Computed values

SiH2I2 adsorbed on Si/Ti-terminated C54-TiSi2(131) (axes a < b < c) by rev-vdW-DF2 (remark: an adsorbate has partly split; some starts fell apart, so it may be short-lived) -> d(I_ads–Ti_surf), shortest 2.80 Å, shortest Si-Si bond length at the adsorbate/surface interface 2.43 Å, d(Si_ads–Ti_surf), shortest 2.70 Å, d(H_ads–Ti_surf), shortest 2.01 Å, max. I-Si bond length (adsorbate) 3.01 Å, max. Si-H bond length (adsorbate) 1.59 Å